- Li2AcBS4 (I-42m, #121): MS0 orientationally averaged effective hole mass (harmonic average) 0.803 m_0
- Mg2VRh5B2 (P4/mbm), neutral Rh-on-V antisite, 40-atom cell, from the pure elements: PET-OMat-S (machine-learned potential) ΔEf 1.00 eV
- ZrTi4NbN6 (P3m1, #156), neutral point defect V_Ti (site 3 of 4), 48-atom supercell, referenced to the pure elements: PBEsol (remark: doubtful: the cells may differ in a second way, such as a distortion that only some of them made, so their differences needn't come from the stated change) ΔEf 3.90 eV
- lithium niobite (LiNbO2) (R3m, #160), (11-20) surface plane, 10.1 Å slab: r2SCAN E_surf 2.43 J m⁻²
- GaAl5P6 (P-4m2, #115), point defect Zn_Al (site 3 of 3), on 1 of 20 sublattice sites: HSE06 (remark: doubtful: it includes the strain energy of another functional's geometry) substitution energy 2.01 eV
- Sc3Ag4Ge2 (P31m, #157), neutral point defect N_i, 27 atoms per supercell: vdW-DF2 DOS within ~0.4 eV of EF 0.496 states/eV per atom
- Sr2OPo (P4/nmm, #129): rev-vdW-DF2 orientationally averaged effective hole mass (harmonic average) 0.559 m_0
- Pd2Zn5 (100) surface (P4/mbm, #127), 13.1 Å slab: PBEsol calculated E_gap 0.00 eV
- ZnAl3 (C2/m): r2SCAN DOS within ~0.4 eV of EF 0.350 states/eV per atom
- NiCuAl (Cmcm), (001) surface, 3.8 Å film: r2SCAN (remark: doubtful) DOS within ~0.2 eV of EF 0.530 states/eV per atom
- Zr4Zn3Al (P4/mmm), (110) surface, 4.3 Å film: r²SCAN+SOC (remark: doubtful: it includes the strain energy of another functional's geometry) E_surf 1.71 J m⁻²
- CuAl2-type AgIn2, point defect Co_In, on 1 of 16 sublattice sites: r2SCAN substitution energy 1.62 eV
- SbAsO3, neutral point defect As_Sb in a sheet, 30 atoms per supercell: PBEsol calculated widest band gap in the vicinity of the Fermi level 3.990 eV, calculated occupied-unoccupied gap 3.990 eV
- chalcopyrite BeSiAs2 (I-42d): GAM ΔEf 0.09 eV per atom
- NbTeI3 (P2/c), sheet, 2 layers: PET-MAD-S 1.6+D3(BJ) (machine-learned potential) cleavage energy 0.26 J m⁻²
- RuCo6 (R-3, #148): GAM DOS within ~0.2 eV of EF 1.085 states/eV per atom, DOS spin polarization near EF -71.17 %, largest on-site spin moment 1.882 Bohr magnetons
- Pd7SnGe2 (100) surface (I4/mmm, #139), 6.0 Å slab: HISS calculated E_gap 0.00 eV
- Cd4ZnS4Se (11-20) surface (R3m, #160), 8.2 Å slab: Stillinger-Weber (force field) E_surf 0.92 J m⁻²
- Pt3Se4Te2 (Cm), sheet, 2 layers: r²SCAN+D3(BJ) (remark: doubtful) valence band maximum below the vacuum level 4.38 eV
- ditungsten carbide (W2C) (P-31m, #162), (11-20) surface plane, 7.8 Å slab: PBEsol E_surf 3.68 J m⁻²
- ZrMo4 (100) surface (I4/m, #87), 10.7 Å slab: PBEsol electron work function 4.35 eV
- PbSnS2 (P21/c), sheet, 2 layers: BEEF-vdW valence band maximum below the vacuum level 4.58 eV
- Ga4PAs2Sb (Amm2, #38), neutral point defect V_As, 32-atom supercell, referenced to the pure elements: PBEsol ΔEf 2.27 eV
- B4NP2As (010) surface (Cm, #8), 6.1 Å slab: r2SCAN average nearest-neighbour interatomic distance 1.747 Å, distance between the top and bottom atomic planes of the slab 5.357 Å, shortest nearest-neighbor distance 1.421 Å